Relaxed structures from a DFT study of Mn on In's site at the coherent twin boundary on (111) in InP (F-43m); a rotation twin

They can include metastable forms, forms that only their symmetry keeps from distorting, and reference structures, such as a clean host or a free molecule. Many lattices were held, and may come from another functional. Learned potentials proposed many of the starting structures, and made any amorphous part.

A periodic cell with the fault and a point defect at one site (119 In, 1 Mn and 120 P atoms, charge -1, net moment 5 μB), relaxed in r2SCAN:
240
Lattice="12.6145 -7.283 0 0 14.566 0 0 0 34.3467" pbc="T T T"
In 6.306 -3.641 0.007
In 10.514 -3.643 0.011
In 0.002 0.001 0.017
In 4.202 0.002 0.017
In 8.409 0 0.007
In 2.103 3.639 0.017
In 6.304 3.64 0.013
In 10.513 3.642 0.007
In 0 7.282 0.007
In 4.204 7.282 0.007
In 8.411 7.283 0.007
In 2.102 10.928 0.012
P 6.305 -3.64 2.576
P 10.519 -3.646 2.579
P 0.007 0.004 2.582
P 4.195 0.005 2.582
P 8.406 0 2.576
P 2.101 3.631 2.582
P 6.297 3.636 2.582
P 10.512 3.643 2.576
P 0 7.281 2.576
P 4.203 7.281 2.576
P 8.411 7.283 2.576
P 2.101 10.934 2.58
In 8.41 -4.852 3.436
In 6.297 -1.209 3.439
In 10.509 -1.217 3.437
In 8.407 2.431 3.437
In 2.101 6.058 3.439
In 6.309 6.066 3.437
In 10.521 6.074 3.439
In 0.003 9.71 3.437
In 4.2 9.71 3.437
In 2.102 -1.21 3.489
In 0.002 2.426 3.488
In 4.199 2.425 3.492
P 6.297 -1.209 6.008
P 10.517 -1.219 6.007
P 2.099 -1.105 6.042
P 0.088 2.374 6.041
P 4.1 2.368 6.045
P 8.399 2.424 6.008
P 12.613 2.434 6.007
P 2.101 6.058 6.008
P 6.298 6.063 6.008
P 10.519 6.073 6.008
P 4.202 9.719 6.007
P 8.414 9.707 6.007
In 10.555 -6.046 6.841
In 4.158 -2.398 6.842
In 6.255 1.238 6.842
In 0.001 4.803 6.842
In 4.2 4.799 6.842
In 0.042 12.165 6.841
In 8.402 -2.424 6.852
Mn 2.086 1.211 6.878
In 10.509 1.214 6.858
In 8.414 4.858 6.852
In 2.101 8.489 6.852
In 6.304 8.496 6.858
P 2.1 1.213 9.34
P 10.521 -6.063 9.434
P 4.195 -2.422 9.435
P 8.408 -2.427 9.439
P 6.297 1.22 9.434
P 10.511 1.214 9.443
P -0.001 4.844 9.435
P 4.205 4.843 9.434
P 8.411 4.856 9.439
P 2.102 8.494 9.439
P 6.307 8.496 9.443
P 0.01 12.143 9.434
In 8.418 -4.858 10.283
In 2.102 -1.166 10.274
In 6.299 -1.209 10.276
In 10.518 -1.22 10.283
In 0.041 2.403 10.275
In 4.161 2.403 10.274
In 8.4 2.425 10.283
In 2.102 6.06 10.276
In 6.3 6.062 10.283
In 10.52 6.074 10.276
In 0.002 9.719 10.283
In 4.202 9.719 10.283
P 8.411 -4.855 12.866
P 2.104 -1.213 12.863
P 6.306 -1.212 12.862
P 10.512 -1.214 12.866
P 0.002 2.427 12.864
P 4.204 2.427 12.863
P 8.411 2.428 12.866
P 2.104 6.066 12.862
P 6.309 6.069 12.866
P 10.516 6.071 12.862
P 0.002 9.711 12.866
P 4.205 9.71 12.866
In 6.308 -3.639 13.715
In 10.517 -3.643 13.716
In 0.005 0.002 13.719
In 4.202 0.002 13.719
In 8.408 0 13.716
In 2.103 3.637 13.719
In 6.304 3.639 13.716
In 10.514 3.644 13.716
In 0.003 7.281 13.715
In 4.204 7.281 13.716
In 8.413 7.282 13.716
In 2.103 10.929 13.716
P 6.309 -3.641 16.299
P 10.513 -3.641 16.3
P 0.001 0 16.301
P 4.207 0 16.302
P 8.411 0 16.299
P 2.104 3.642 16.302
P 6.309 3.642 16.299
P 10.514 3.642 16.299
P 0.002 7.283 16.299
P 4.206 7.283 16.299
P 8.412 7.283 16.299
P 2.104 10.924 16.299
In 10.514 -6.069 17.156
In 4.206 -2.428 17.156
In 8.411 -2.428 17.155
In 2.104 1.214 17.156
In 6.309 1.214 17.156
In 10.514 1.214 17.154
In 0.001 4.855 17.156
In 4.207 4.855 17.156
In 8.411 4.855 17.155
In 2.104 8.497 17.155
In 6.309 8.497 17.154
In 0.002 12.138 17.156
P 10.513 -6.069 19.736
P 4.207 -2.428 19.736
P 8.411 -2.427 19.735
P 2.104 1.214 19.736
P 6.309 1.214 19.736
P 10.514 1.214 19.735
P 0.001 4.856 19.736
P 4.207 4.856 19.736
P 8.412 4.856 19.735
P 2.104 8.497 19.735
P 6.309 8.497 19.734
P 0.002 12.138 19.736
In 8.411 -4.855 20.594
In 2.104 -1.214 20.593
In 6.309 -1.214 20.594
In 10.513 -1.213 20.594
In 0.001 2.428 20.594
In 4.207 2.428 20.594
In 8.412 2.428 20.594
In 2.104 6.069 20.594
In 6.309 6.069 20.594
In 10.514 6.069 20.594
In 0.002 9.71 20.594
In 4.207 9.71 20.594
P 8.411 -4.855 23.171
P 2.104 -1.214 23.171
P 6.308 -1.214 23.171
P 10.513 -1.214 23.171
P 0.001 2.428 23.17
P 4.206 2.428 23.171
P 8.411 2.428 23.171
P 2.104 6.069 23.171
P 6.309 6.07 23.171
P 10.513 6.069 23.171
P 0.001 9.711 23.171
P 4.206 9.71 23.171
In 6.308 -3.641 24.036
In 10.513 -3.641 24.036
In 0.001 0 24.036
In 4.206 0 24.036
In 8.411 0 24.036
In 2.103 3.642 24.036
In 6.308 3.642 24.035
In 10.513 3.642 24.036
In 0.001 7.283 24.036
In 4.206 7.283 24.036
In 8.411 7.283 24.036
In 2.104 10.925 24.036
P 6.309 -3.641 26.618
P 10.513 -3.641 26.617
P 0.001 0 26.617
P 4.206 0 26.617
P 8.411 0 26.617
P 2.104 3.642 26.617
P 6.309 3.642 26.617
P 10.513 3.642 26.618
P 0.001 7.283 26.617
P 4.206 7.283 26.617
P 8.411 7.283 26.617
P 2.104 10.925 26.617
In 8.411 -4.855 27.479
In 2.104 -1.214 27.479
In 6.308 -1.214 27.48
In 10.513 -1.214 27.479
In 0.001 2.428 27.479
In 4.206 2.428 27.479
In 8.411 2.428 27.479
In 2.104 6.069 27.48
In 6.309 6.069 27.479
In 10.513 6.069 27.48
In 0.002 9.711 27.479
In 4.206 9.711 27.479
P 8.411 -4.855 30.052
P 2.103 -1.213 30.051
P 6.308 -1.214 30.052
P 10.513 -1.214 30.051
P 0.001 2.428 30.051
P 4.205 2.428 30.051
P 8.41 2.428 30.052
P 2.103 6.07 30.052
P 6.308 6.069 30.052
P 10.512 6.069 30.052
P 0.001 9.711 30.052
P 4.205 9.711 30.052
In 10.513 -6.069 30.918
In 4.205 -2.427 30.918
In 8.411 -2.427 30.918
In 2.103 1.214 30.918
In 6.307 1.214 30.918
In 10.513 1.214 30.917
In 0.001 4.855 30.918
In 4.205 4.855 30.918
In 8.41 4.855 30.918
In 2.103 8.498 30.918
In 6.308 8.497 30.916
In 0.001 12.139 30.918
P 10.514 -6.07 33.488
P 4.204 -2.425 33.488
P 8.411 -2.428 33.488
P 2.102 1.214 33.487
P 6.305 1.213 33.489
P 10.512 1.214 33.487
P 0.002 4.854 33.488
P 4.203 4.854 33.489
P 8.407 4.854 33.489
P 2.102 8.499 33.489
P 6.307 8.497 33.487
P 0 12.14 33.488

A periodic cell with the fault and a point defect at one site (119 In, 1 Mn and 120 P atoms, charge -1, net moment 5 μB), relaxed in r2SCAN:
240
Lattice="12.6145 -7.283 0 0 14.566 0 0 0 34.3467" pbc="T T T"
In 6.306 -3.641 0.004
In 10.511 -3.642 0.005
In -0.001 0 0.004
In 4.204 0 0.005
In 8.408 0 0.005
In 2.101 3.641 0.005
In 6.306 3.641 0.005
In 10.51 3.641 0.005
In -0.001 7.282 0.004
In 4.203 7.283 0.005
In 8.408 7.282 0.006
In 2.101 10.925 0.005
P 6.307 -3.64 2.575
P 10.514 -3.644 2.576
P 0 -0.001 2.575
P 4.204 0.001 2.574
P 8.409 -0.001 2.575
P 2.103 3.639 2.574
P 6.305 3.639 2.574
P 10.509 3.639 2.576
P 0.002 7.28 2.575
P 4.204 7.281 2.575
P 8.407 7.28 2.576
P 2.102 10.926 2.575
In 2.103 -1.212 3.446
In 6.305 -1.211 3.445
In 10.512 -1.215 3.439
In 0.003 2.426 3.446
In 8.405 2.426 3.445
In 2.104 6.065 3.445
In 6.305 6.065 3.445
In 10.512 6.068 3.44
In 0 9.709 3.439
In 4.205 9.71 3.439
In 8.409 9.709 3.439
In 4.204 2.426 3.452
P 8.411 -4.857 6.008
P 2.104 -1.206 6.013
P 6.307 -1.207 6.012
P 10.514 -1.215 6.007
P 0.009 2.423 6.013
P 4.205 2.426 6.011
P 8.403 2.423 6.012
P 2.11 6.062 6.012
P 6.301 6.062 6.012
P 10.512 6.067 6.008
P 0.001 9.709 6.008
P 4.206 9.71 6.008
In 10.517 -6.069 6.874
In 4.205 -2.426 6.878
In 8.407 -2.426 6.873
In 2.111 1.217 6.925
In 6.301 1.216 6.922
In 10.509 1.215 6.874
In 4.206 4.846 6.921
In 0.003 4.852 6.877
In 8.408 4.853 6.878
In 2.104 8.491 6.873
In 6.308 8.491 6.874
In 0.005 12.139 6.874
P 2.105 8.49 9.45
P 10.521 -6.068 9.451
P 4.207 -2.417 9.453
P 8.407 -2.424 9.45
P 10.508 1.216 9.451
P 2.199 1.268 9.485
P 6.22 1.265 9.482
P 0.011 4.849 9.453
P 4.207 4.753 9.481
P 8.402 4.849 9.454
P 6.309 8.49 9.451
P 0.008 12.143 9.451
In 8.412 -4.856 10.295
In 2.105 -1.161 10.279
In 6.309 -1.163 10.28
In 10.521 -1.219 10.291
In 0.048 2.401 10.279
Mn 4.214 2.433 10.294
In 8.367 2.401 10.28
In 2.148 6.043 10.28
In 6.265 6.043 10.28
In 10.506 6.064 10.291
In 0.002 9.71 10.295
In 4.206 9.719 10.291
P 4.206 2.428 12.755
P 8.411 -4.855 12.873
P 2.111 -1.206 12.865
P 6.3 -1.207 12.865
P 10.511 -1.213 12.871
P 0.011 2.431 12.865
P 8.4 2.431 12.865
P 2.105 6.059 12.865
P 6.306 6.059 12.865
P 10.514 6.07 12.871
P 0.001 9.711 12.873
P 4.205 9.709 12.87
In 6.306 -3.632 13.714
In 10.522 -3.645 13.714
In 0.007 0.004 13.714
In 8.402 0.004 13.714
In 4.205 0.053 13.7
In 2.148 3.616 13.699
In 6.263 3.615 13.7
In 10.502 3.638 13.715
In 0.008 7.277 13.714
In 4.205 7.275 13.714
In 8.402 7.276 13.715
In 2.105 10.935 13.714
P 6.306 -3.641 16.298
P 10.513 -3.641 16.298
P 0.002 0.001 16.299
P 4.204 0.002 16.291
P 8.407 0.001 16.299
P 2.104 3.641 16.291
P 6.305 3.641 16.291
P 10.511 3.642 16.299
P 0 7.283 16.298
P 4.204 7.281 16.299
P 8.41 7.282 16.299
P 2.102 10.925 16.298
In 4.204 -2.422 17.148
In 8.409 -2.427 17.15
In 0.004 4.853 17.148
In 8.404 4.852 17.149
In 2.102 8.497 17.15
In 10.513 -6.07 17.151
In 2.107 1.217 17.15
In 6.302 1.216 17.151
In 10.511 1.213 17.15
In 4.204 4.85 17.151
In 6.306 8.496 17.15
In -0.001 12.14 17.15
P 10.512 -6.069 19.734
P 4.204 -2.427 19.732
P 8.409 -2.428 19.733
P 2.102 1.214 19.734
P 6.306 1.213 19.734
P 10.511 1.214 19.733
P 0 4.855 19.732
P 4.204 4.855 19.734
P 8.409 4.855 19.733
P 2.102 8.497 19.733
P 6.307 8.496 19.733
P 0 12.138 19.733
In 8.409 -4.856 20.588
In 2.102 -1.214 20.589
In 6.306 -1.214 20.589
In 10.512 -1.214 20.588
In 0 2.428 20.589
In 4.204 2.428 20.59
In 8.408 2.428 20.589
In 2.102 6.069 20.589
In 6.306 6.068 20.589
In 10.511 6.069 20.589
In -0.001 9.71 20.589
In 4.204 9.711 20.588
P 8.41 -4.855 23.168
P 2.103 -1.213 23.169
P 6.307 -1.214 23.169
P 10.512 -1.213 23.168
P 0 2.428 23.169
P 4.205 2.428 23.17
P 8.41 2.428 23.169
P 2.103 6.069 23.169
P 6.307 6.069 23.169
P 10.512 6.07 23.169
P 0 9.711 23.168
P 4.205 9.711 23.168
In 6.307 -3.641 24.031
In 10.512 -3.641 24.031
In 0 0 24.031
In 4.205 0 24.032
In 8.41 0 24.031
In 2.102 3.642 24.032
In 6.308 3.642 24.032
In 10.512 3.642 24.031
In 0 7.283 24.031
In 4.205 7.283 24.031
In 8.409 7.284 24.032
In 2.103 10.925 24.031
P 6.307 -3.641 26.615
P 10.512 -3.641 26.615
P 0 0 26.615
P 4.205 0 26.616
P 8.41 0 26.615
P 2.102 3.642 26.616
P 6.308 3.642 26.616
P 10.512 3.642 26.615
P 0 7.283 26.615
P 4.205 7.283 26.615
P 8.41 7.283 26.616
P 2.103 10.925 26.615
In 8.41 -4.855 27.475
In 2.103 -1.213 27.475
In 6.308 -1.214 27.475
In 10.512 -1.213 27.475
In 0 2.428 27.475
In 4.205 2.428 27.475
In 8.41 2.428 27.475
In 2.103 6.07 27.475
In 6.308 6.07 27.475
In 10.513 6.07 27.475
In 0 9.711 27.475
In 4.205 9.711 27.475
P 8.408 -4.855 30.049
P 2.101 -1.213 30.049
P 6.306 -1.213 30.049
P 10.511 -1.213 30.049
P -0.001 2.428 30.05
P 4.204 2.429 30.05
P 8.409 2.428 30.049
P 2.101 6.07 30.049
P 6.306 6.07 30.05
P 10.511 6.07 30.049
P -0.001 9.711 30.049
P 4.204 9.711 30.049
In 10.511 -6.068 30.913
In 4.204 -2.427 30.912
In 8.409 -2.427 30.913
In 2.102 1.215 30.913
In 6.306 1.214 30.913
In 10.511 1.214 30.913
In -0.001 4.856 30.912
In 4.204 4.856 30.913
In 8.409 4.856 30.913
In 2.102 8.498 30.913
In 6.306 8.497 30.913
In -0.001 12.139 30.913
P 4.203 -2.428 33.485
P 8.409 -2.428 33.486
P 12.613 -2.428 33.485
P 2.101 1.214 33.485
P 6.305 1.214 33.485
P 10.51 1.213 33.486
P 4.203 4.855 33.485
P 8.408 4.855 33.485
P 12.612 4.855 33.485
P 2.101 8.497 33.485
P 6.306 8.497 33.486
P 10.51 8.496 33.486

A periodic cell with the fault and a point defect at one site (119 In, 1 Mn and 120 P atoms, charge -1, net moment 5 μB), relaxed in r2SCAN:
240
Lattice="12.6145 -7.283 0 0 14.566 0 0 0 34.3467" pbc="T T T"
In 10.514 -3.638 0.004
In 0.009 0.005 0.006
In 8.4 0.005 0.006
In 12.612 -0.004 0.003
In 10.511 3.645 0.004
In 4.205 7.271 0.006
In 8.413 7.279 0.004
In 2.107 10.923 0.004
In 6.304 10.923 0.003
In 4.205 0.002 0.053
In 2.105 3.639 0.053
In 6.305 3.639 0.055
P 6.306 -3.635 2.574
P 10.518 -3.645 2.575
P 0.01 0.005 2.576
P 8.4 0.005 2.576
P 4.204 0.104 2.606
P 2.191 3.589 2.606
P 6.211 3.585 2.608
P 10.504 3.638 2.575
P 0.006 7.278 2.574
P 4.205 7.271 2.576
P 8.404 7.277 2.575
P 2.103 10.931 2.575
In 8.409 -4.856 3.42
In 2.147 -1.188 3.405
In 6.263 -1.187 3.405
In 10.505 -1.21 3.416
Mn 4.196 2.423 3.413
In 0.044 2.452 3.405
In 8.362 2.453 3.404
In 2.104 6.017 3.405
In 6.306 6.014 3.404
In 10.52 6.073 3.416
In -0.001 9.71 3.42
In 4.205 9.701 3.416
P 4.205 2.427 5.877
P 8.41 -4.856 5.998
P 2.105 -1.204 5.99
P 6.306 -1.204 5.99
P 10.514 -1.215 5.995
P 0.01 2.424 5.99
P 8.401 2.424 5.99
P 2.111 6.062 5.99
P 6.3 6.063 5.99
P 10.511 6.068 5.996
P 0.001 9.711 5.998
P 4.205 9.712 5.995
In 10.522 -6.066 6.844
In 4.206 -2.42 6.843
In 8.403 -2.421 6.844
In 2.149 1.24 6.828
In 6.262 1.24 6.828
In 10.503 1.217 6.844
In 4.206 4.802 6.828
In 0.008 4.851 6.842
In 8.403 4.851 6.842
In 2.105 8.487 6.844
In 6.306 8.487 6.844
In 0.008 12.145 6.844
P 10.514 -6.068 9.435
P 4.205 -2.428 9.434
P 8.409 -2.427 9.434
P 2.106 1.216 9.426
P 6.304 1.216 9.426
P 10.511 1.215 9.434
P 0 4.856 9.434
P 4.205 4.852 9.426
P 8.41 4.856 9.434
P 2.103 8.495 9.434
P 6.308 8.495 9.434
P 0.002 12.139 9.434
In 8.41 -4.855 10.284
In 2.104 -1.208 10.282
In 6.306 -1.208 10.282
In 10.512 -1.214 10.284
In 0.006 2.426 10.282
In 4.205 2.428 10.287
In 8.404 2.427 10.282
In 2.107 6.065 10.282
In 6.304 6.065 10.282
In 10.512 6.069 10.284
In 0 9.711 10.284
In 4.205 9.711 10.284
P 8.41 -4.855 12.866
P 2.104 -1.213 12.866
P 6.307 -1.212 12.865
P 10.512 -1.213 12.866
P 0.001 2.429 12.865
P 4.205 2.428 12.869
P 8.41 2.428 12.865
P 2.103 6.069 12.865
P 6.308 6.069 12.865
P 10.513 6.07 12.867
P 0.001 9.711 12.866
P 4.205 9.711 12.867
In 6.307 -3.64 13.721
In 10.513 -3.641 13.721
In 0.001 0.001 13.722
In 4.205 0.001 13.723
In 8.409 0.001 13.722
In 2.103 3.642 13.723
In 6.307 3.642 13.723
In 10.512 3.642 13.721
In 0.001 7.283 13.721
In 4.205 7.283 13.722
In 8.409 7.283 13.721
In 2.103 10.926 13.721
P 6.308 -3.641 16.302
P 10.513 -3.641 16.302
P 0.001 0.001 16.302
P 4.205 0.001 16.303
P 8.41 0.001 16.302
P 2.103 3.643 16.304
P 6.308 3.643 16.303
P 10.513 3.642 16.302
P 0.001 7.284 16.302
P 4.206 7.284 16.302
P 8.41 7.284 16.302
P 2.103 10.925 16.302
In 10.513 -6.068 17.161
In 4.205 -2.427 17.162
In 8.41 -2.427 17.161
In 2.103 1.215 17.162
In 6.308 1.215 17.161
In 10.513 1.215 17.161
In 0 4.856 17.162
In 4.205 4.856 17.162
In 8.41 4.856 17.161
In 2.103 8.498 17.161
In 6.308 8.498 17.161
In 0.001 12.139 17.161
P 10.512 -6.068 19.739
P 4.205 -2.427 19.74
P 8.41 -2.427 19.739
P 2.103 1.215 19.74
P 6.308 1.215 19.739
P 10.513 1.215 19.739
P 0 4.856 19.74
P 4.205 4.856 19.74
P 8.41 4.856 19.739
P 2.103 8.498 19.739
P 6.308 8.498 19.739
P 0 12.139 19.739
In 8.41 -4.855 20.6
In 2.103 -1.213 20.6
In 6.308 -1.213 20.6
In 10.512 -1.213 20.6
In 0 2.428 20.6
In 4.205 2.428 20.6
In 8.41 2.428 20.6
In 2.103 6.07 20.6
In 6.308 6.07 20.6
In 10.512 6.07 20.6
In 0 9.711 20.6
In 4.205 9.711 20.6
P 8.41 -4.855 23.175
P 2.103 -1.214 23.175
P 6.307 -1.213 23.175
P 10.512 -1.213 23.175
P 0 2.428 23.175
P 4.205 2.428 23.175
P 8.41 2.428 23.175
P 2.103 6.07 23.175
P 6.307 6.07 23.175
P 10.512 6.069 23.175
P 0 9.711 23.175
P 4.205 9.711 23.175
In 6.307 -3.641 24.042
In 10.512 -3.641 24.043
In 0 0 24.042
In 4.205 0 24.043
In 8.41 0 24.043
In 2.102 3.642 24.042
In 6.307 3.642 24.042
In 10.512 3.642 24.043
In 0 7.283 24.042
In 4.205 7.283 24.043
In 8.41 7.283 24.043
In 2.102 10.925 24.043
P 6.307 -3.641 26.621
P 10.513 -3.642 26.622
P 0 0 26.621
P 4.205 0 26.621
P 8.41 0 26.622
P 2.103 3.641 26.621
P 6.307 3.641 26.621
P 10.512 3.641 26.622
P 0.001 7.282 26.621
P 4.205 7.283 26.622
P 8.409 7.282 26.622
P 2.103 10.925 26.622
In 8.41 -4.855 27.485
In 2.103 -1.213 27.486
In 6.307 -1.214 27.486
In 10.513 -1.214 27.485
In 0.001 2.427 27.486
In 4.205 2.428 27.487
In 8.409 2.428 27.486
In 2.103 6.069 27.486
In 6.307 6.068 27.486
In 10.512 6.069 27.486
In 0 9.71 27.485
In 4.205 9.711 27.486
P 8.41 -4.856 30.055
P 2.103 -1.212 30.056
P 6.307 -1.212 30.056
P 10.513 -1.215 30.055
P 0.002 2.426 30.055
P 4.205 2.427 30.055
P 8.407 2.426 30.056
P 2.104 6.067 30.056
P 6.306 6.067 30.056
P 10.511 6.068 30.056
P 0 9.71 30.055
P 4.205 9.712 30.056
In 10.513 -6.069 30.92
In 4.205 -2.426 30.924
In 8.409 -2.427 30.92
In 2.105 1.215 30.93
In 6.305 1.215 30.93
In 10.511 1.214 30.92
In 0.002 4.853 30.924
In 4.205 4.852 30.931
In 8.408 4.854 30.925
In 2.103 8.495 30.92
In 6.307 8.495 30.92
In 0.001 12.138 30.92
P 10.514 -6.069 33.489
P 4.205 -2.42 33.492
P 8.408 -2.427 33.489
P 2.111 1.218 33.495
P 6.299 1.218 33.495
P 10.51 1.214 33.489
P 4.205 4.845 33.495
P 0.007 4.85 33.492
P 8.402 4.85 33.493
P 2.103 8.494 33.489
P 6.307 8.493 33.489
P 0.002 12.139 33.489

A periodic cell with the fault and a point defect at one site (119 In, 1 Mn and 120 P atoms, charge -1, net moment 5 μB), relaxed in r2SCAN:
240
Lattice="12.6145 -7.283 0 0 14.566 0 0 0 34.3467" pbc="T T T"
P 0 0.001 2.451
P 6.308 -3.641 2.563
P 10.519 -3.647 2.557
P 4.194 -0.002 2.558
P 8.409 0.001 2.565
P 12.613 0.003 2.563
P 2.094 3.637 2.558
P 6.304 3.642 2.563
P 10.513 3.653 2.557
P 4.204 7.284 2.565
P 8.418 7.281 2.557
P 2.1 10.935 2.558
In 8.416 -4.858 3.407
In 2.058 -1.187 3.393
In 6.297 -1.209 3.407
In 10.513 -1.223 3.407
In -0.001 2.378 3.392
In 4.197 2.425 3.406
In 8.416 2.435 3.406
In 2.099 6.061 3.407
In 6.316 6.074 3.407
In 10.556 6.096 3.392
In -0.001 9.721 3.407
In 4.196 9.718 3.407
P 8.41 -4.856 5.991
P 12.612 -4.856 5.983
P 2.099 -1.212 5.983
P 6.305 -1.213 5.99
P 10.51 -1.213 5.99
P 4.2 2.427 5.991
P 8.408 2.429 5.99
P 12.612 2.431 5.991
P 2.1 6.07 5.99
P 6.306 6.07 5.99
P 10.511 6.071 5.982
P 4.203 9.712 5.99
In 10.515 -6.071 6.846
In 4.198 -2.424 6.844
In 8.408 -2.428 6.846
In 12.612 -2.432 6.844
In 2.096 1.212 6.846
In 6.304 1.215 6.846
In 10.511 1.215 6.846
In 4.203 4.855 6.846
In 8.412 4.859 6.844
In 12.612 4.862 6.846
In 2.099 8.498 6.846
In 6.306 8.498 6.846
P 10.51 -6.069 9.436
P 4.202 -2.427 9.434
P 8.407 -2.427 9.436
P 12.612 -2.428 9.434
P 2.1 1.214 9.436
P 6.305 1.214 9.435
P 10.51 1.214 9.435
P 4.203 4.856 9.435
P 8.408 4.856 9.434
P 12.612 4.855 9.436
P 2.1 8.497 9.436
P 6.305 8.497 9.435
In 8.408 -4.855 10.289
In 12.612 -4.856 10.29
In 2.1 -1.214 10.29
In 6.305 -1.214 10.289
In 10.51 -1.214 10.289
In 4.202 2.428 10.289
In 8.408 2.428 10.289
In 12.612 2.428 10.289
In 2.1 6.069 10.289
In 6.306 6.069 10.289
In 10.51 6.069 10.29
In 4.202 9.711 10.289
P 8.408 -4.856 12.869
P 12.613 -4.856 12.87
P 2.101 -1.214 12.87
P 6.306 -1.214 12.869
P 10.511 -1.215 12.869
P 4.204 2.427 12.869
P 8.409 2.427 12.869
P 12.613 2.427 12.869
P 2.101 6.068 12.869
P 6.306 6.069 12.869
P 10.511 6.069 12.87
P 4.203 9.71 12.869
In 12.613 -7.284 13.728
In 6.306 -3.642 13.727
In 10.511 -3.642 13.728
In 4.203 -0.001 13.728
In 8.408 -0.001 13.727
In 12.613 -0.001 13.727
In 2.101 3.641 13.728
In 6.306 3.641 13.727
In 10.511 3.641 13.728
In 4.203 7.282 13.727
In 8.408 7.282 13.728
In 2.101 10.924 13.728
P 6.307 -3.643 16.305
P 10.512 -3.643 16.306
P 0 -0.001 16.306
P 4.205 -0.001 16.306
P 8.41 -0.001 16.305
P 2.102 3.64 16.306
P 6.307 3.64 16.305
P 10.512 3.64 16.306
P 0 7.282 16.305
P 4.205 7.282 16.305
P 8.409 7.282 16.306
P 2.102 10.923 16.306
In 10.512 -6.07 17.167
In 4.205 -2.429 17.167
In 8.409 -2.429 17.167
In 2.102 1.213 17.167
In 6.307 1.213 17.167
In 10.512 1.212 17.167
In 0 4.854 17.167
In 4.205 4.854 17.167
In 8.409 4.854 17.167
In 2.102 8.495 17.167
In 6.307 8.496 17.167
In 0 12.137 17.167
P 10.513 -6.071 19.742
P 4.206 -2.429 19.742
P 8.411 -2.429 19.742
P 2.103 1.212 19.742
P 6.308 1.212 19.743
P 10.513 1.212 19.743
P 0.001 4.854 19.742
P 4.206 4.854 19.742
P 8.411 4.854 19.742
P 2.103 8.495 19.743
P 6.308 8.496 19.742
P 0.001 12.137 19.742
In 8.411 -4.857 20.606
In 2.103 -1.215 20.606
In 6.308 -1.215 20.606
In 10.513 -1.215 20.606
In 0.001 2.426 20.606
In 4.206 2.426 20.606
In 8.411 2.426 20.606
In 2.103 6.068 20.606
In 6.308 6.068 20.606
In 10.513 6.068 20.606
In 0.001 9.709 20.606
In 4.206 9.709 20.606
P 8.412 -4.856 23.178
P 2.104 -1.215 23.177
P 6.309 -1.215 23.178
P 10.514 -1.215 23.178
P 0.002 2.427 23.177
P 4.206 2.427 23.178
P 8.412 2.427 23.178
P 2.104 6.068 23.178
P 6.309 6.069 23.178
P 10.514 6.068 23.177
P 0.002 9.71 23.178
P 4.206 9.71 23.178
In 6.309 -3.643 24.048
In 10.514 -3.643 24.049
In 0.001 -0.001 24.049
In 4.206 -0.001 24.049
In 8.411 -0.001 24.048
In 2.103 3.64 24.049
In 6.308 3.641 24.048
In 10.514 3.641 24.049
In 0.001 7.283 24.048
In 4.206 7.282 24.048
In 8.412 7.282 24.049
In 2.104 10.924 24.049
P 6.311 -3.643 26.625
P 10.516 -3.643 26.625
P 0.002 0 26.624
P 4.205 -0.001 26.625
P 8.412 0 26.624
P 2.102 3.64 26.625
P 6.308 3.641 26.625
P 10.514 3.644 26.625
P 0.002 7.285 26.625
P 4.207 7.283 26.624
P 8.414 7.282 26.625
P 2.104 10.927 26.625
In 8.414 -4.857 27.494
In 2.102 -1.212 27.499
In 6.308 -1.213 27.488
In 10.514 -1.215 27.488
In 0.002 2.425 27.499
In 4.205 2.427 27.492
In 8.412 2.429 27.488
In 2.104 6.068 27.488
In 6.311 6.07 27.489
In 10.517 6.071 27.499
In 0.002 9.713 27.493
In 4.206 9.712 27.489
P 8.42 -4.859 30.061
P 2.096 -1.208 30.062
P 6.306 -1.213 30.057
P 10.514 -1.215 30.057
P 0.001 2.419 30.063
P 4.199 2.425 30.059
P 8.412 2.43 30.056
P 2.103 6.068 30.057
P 6.311 6.071 30.057
P 10.522 6.075 30.063
P 0.001 9.72 30.06
P 4.205 9.713 30.057
In 4.197 -2.421 30.92
In 8.409 -2.43 30.917
In 6.307 1.218 30.917
In 10.517 1.214 30.917
In 0.001 4.845 30.92
In 4.208 4.853 30.917
In 8.421 4.862 30.92
In 2.1 8.497 30.917
In 6.311 8.501 30.917
In 10.518 -6.07 30.971
In 2.102 1.214 30.967
In 0.001 12.142 30.968
P 10.614 -6.126 33.525
P 4.196 -2.421 33.49
P 8.417 -2.432 33.488
P 2.016 1.164 33.52
P 6.302 1.212 33.488
P 10.514 1.223 33.488
P 0 4.846 33.49
P 4.2 4.852 33.488
P 8.42 4.862 33.49
P 2.103 8.505 33.488
P 6.317 8.495 33.488
P 0.002 12.247 33.522
In 10.515 -3.696 34.318
In 6.301 -3.636 34.33
Mn 0.017 -0.002 34.339
In 4.162 0.026 34.319
In 8.412 0.001 34.333
In 2.102 3.592 34.319
In 6.316 3.647 34.329
In 10.558 3.671 34.318
In 0.001 7.276 34.33
In 4.207 7.285 34.334
In 8.46 7.31 34.318
In 2.059 10.952 34.318
